Calculated properties

Formula & Symmetry & Method & Elastic stiffness constant C$_{44}$ [GPa] & Elastic stiffness constant C$_{55}$ [GPa] & Elastic stiffness constant C$_{66}$ [GPa] & Elastic stiffness constant C$_{15}$ [GPa] & Elastic stiffness constant C$_{25}$ [GPa] & Elastic stiffness constant C$_{35}$ [GPa] \\
\hline
C$_5$H$_5$ClCuN$_2$O$_3$ & C2/c, monoclinic & r²SCAN+rVV10 & 9.5 & 13.3 & 4.2 & 0.6 & 2.7 & -29.8 \\
Cu$_2$S$_2$SiTe$_2$Zn & C2, monoclinic & r²SCAN & 43.0 & 30.4 & 45.2 & -13.1 & 2.2 & 10.8 \\